Computed values

N5 Ta1 Y2 Zn2 in Cmc2₁; DFT-r2SCAN; ρ 6.58 g/cm3; energy relative to competing phases 192 meV atom⁻¹; atomization energy per atom 5.31 eV per atom
Hg1 Sn1 Sr1 in F-43m; r2SCAN+rVV10; magnetization M 0.00 μB per atom